First-principles data

C₂K₂MgO₆ in R3̄m / vdW-DF3-opt2 / formation energy per atom: -2.06 eV atom⁻¹